Computed values

| Formula | Space group | System | Method | Remark | Result |
|---|---|---|---|---|---|
| YAl2C2 | P63/mmc | interstitial He | r²SCAN | - | binding energy of one added He atom -1.39 eV; volume that one added He atom takes up 3.1 Å³; change of the cell's net moment with one He atom added 0.00 μB |
| tetragonal BiAlRu3Ti3Na | I-4m2 | interstitial He atom (He_i) | r²SCAN | - | binding energy of one added He atom -0.17 eV; volume that one added He atom takes up 14.7 Å³; change of the cell's net moment with one He atom added 0.00 μB |
| cubic Pd3CaO4 | Pm-3n | interstitial He atom (He_i) | r²SCAN | in a cell of 16 atoms | binding energy of one added He atom -2.29 eV; volume that one added He atom takes up 5.5 Å³ |
| monoclinic Zr13N15 | C2/m | interstitial He atom (He_i) | r²SCAN | - | binding energy of one added He atom -0.69 eV; volume that one added He atom takes up 1.6 Å³; change of the cell's net moment with one He atom added 0.00 μB |